Computed values

Calculations on Cu substituting for Ni in Y2NiZn (space group Fm-3m) (1 in 8) with hybrid DFT (HSE06) yield a near-Fermi-level density of states (DOS, window half-width ≈ 0.4 eV) of 0.545 states/eV per atom.

With DFT (r2SCAN), we obtain for Sb on the Si site (SbSi) in Sc₄Ga₃Si (space group Pmm2, No. 25) (1 out of 4) a near-Fermi-level density of states (DOS, window half-width ≈ 0.4 eV) of 0.657 states/eV per atom.

With vdW-DF2, we obtain for ZrMoGe (space group Pnma, No. 62) a near-Fermi-level density of states (DOS, window half-width ≈ 0.4 eV) of 0.498 states/eV per atom.

Calculations on Ag on the Zn site (AgZn) in CaZnIn (space group P31m, No. 157) (1 out of 9) with DFT (PBEsol) yield a near-Fermi-level density of states (DOS, window half-width ≈ 0.4 eV) of 0.594 states/eV per atom.

Calculations on Li substituting for Ga (12-fold site) in ZrIrGa5 (space group P4/mmm) (1 in 20) with HISS yield a near-Fermi-level density of states (DOS, window half-width ≈ 0.4 eV) of 0.267 states/eV per atom.

Calculations on a neutral vacancy on the B sublattice (VB) in Pd₆B (space group C2/c, No. 15) (42-atom supercell) with DFT (r2SCAN) yield a near-Fermi-level density of states (DOS, window half-width ≈ 0.4 eV) of 1.054 states/eV per atom.

With DFT (r2SCAN), we obtain for Co substituting for Fe in UFe2P2 (space group I4/mmm) (1 in 10) (remark: doubtful) a near-Fermi-level density of states (DOS, window half-width ≈ 0.4 eV) of 0.655 states/eV per atom, a spin polarization around the Fermi energy of -39.84 %, a net magnetic moment of the simulation cell (spin only) of 4.76 μ_B and a highest spin magnetic moment among all atomic sites of 2.150 μ_B.

Calculations on Ca on the vanadium site (Ca_V) in B2 VRu (1 out of 16) with DFT (r2SCAN) yield a near-Fermi-level density of states (DOS, window half-width ≈ 0.4 eV) of 1.310 states/eV per atom.